HSE06 hybrid DFT gives the (0001) surface plane of rhombohedral Zr3NO in R-3, #148 (10.4 Å thick) an electronic density of states near the Fermi level (within about 0.2 eV) of 0.426 states/eV per atom.
mBEEF predicts that the (0001) surface plane of hexagonal Mg3Zr4 in P6_3/m, #176 (9.9 Å thick) has an electronic density of states near the Fermi level (within about 0.2 eV) of 1.049 states/eV per atom.
r2SCAN meta-GGA predicts that the (110) surface plane of tetragonal Ti4FeZn in P4/mmm, #123 (8.3 Å thick) (remark: doubtful: it includes the strain energy of another functional's geometry) has a surface energy γ of 2.04 J m-2.
r2SCAN+D3(BJ)-ATM gives the (11-20) surface plane of hexagonal Hf2N2Se in P6_3/mmc, #194 (7.2 Å thick) a CBM depth below vacuum of 4.24 eV.
HSE06 hybrid DFT predicts that an Ag-on-Pt substitution in hexagonal CaPtP in P-6m2, #187 (Ag doping level: 25%) has an electronic density of states near the Fermi level (within about 0.4 eV) of 0.233 states/eV per atom.
DFT (PBEsol) predicts that a neutral vacancy on the Cl sublattice in a sheet of HgTeCl (36 atoms per supercell, pure elements as reference) has a ΔE_f of 2.37 eV.
HSE06 hybrid DFT predicts that Pb substituting for Bi in Bi2Se3O10 in C2/c (1 in 4) has a computed widest band gap in the vicinity of the Fermi level of 3.575 eV, a computed E_LUMO − E_HOMO of 1.428 eV, a net spin magnetisation per cell of 1 μB and a maximum atom-resolved spin moment of 0.311 μB.
r2SCAN meta-GGA gives a Zr-on-Nb substitution in monoclinic NbAl5 in C2/c, #15 (1 in every 6 substituted) an a of 8.710 Å, a lattice parameter b of 5.020 Å, a c of 9.353 Å, a doped-site bond distance d_avg, averaged over the 12 nearest neighbours of 2.881 Å and a lattice volume change on a per-atom basis of 1.358 %.
HSE06 hybrid DFT predicts that the (11-20) surface of Cu6InSn in P-6m2 (5.4 Å film) has a work function of 4.37 eV.
HSE06 hybrid DFT gives a neutral Br vacancy (2-fold site) in SnBr2 in Pnma (24-atom cell, Sn-rich) (remark: doubtful: it includes the strain energy of another functional's geometry) a ΔE_f of 1.35 eV.
DFT (PBEsol) gives monoclinic MgCdAgInS4 in Cm, #8 a ΔE_f of -0.70 eV atom⁻¹.
vdW-DF2 gives cubic Ti4Mn16AlGa3 in P-43m, #215 a near-E_F spin polarization of 1.44 % and a maximum atom-resolved spin moment of 0.049 μB.
r2SCAN meta-GGA gives the (010) surface of Lu3Ru2Ge3 in Cmcm (10.5 Å film) an electronic density of states near the Fermi level (within about 0.2 eV) of 0.465 states/eV per atom.
DFT (PBEsol) predicts that the (110) surface plane of orthorhombic Ag6ZnSn2 in Immm, #71 (5.7 Å thick) (remark: doubtful) has an electronic density of states near the Fermi level (within about 0.2 eV) of 0.377 states/eV per atom.
BEEF-vdW predicts that the (110) surface plane of orthorhombic CaBi2O4 in Fdd2, #43 (8.2 Å thick) (remark: doubtful: it includes the strain energy of another functional's geometry) has a surface energy γ of 0.19 J m-2.
PET-MAD-S 1.6 (machine-learned potential) gives CdHgZn2Te3Se in Pm a ΔE_f of -0.52 eV atom⁻¹.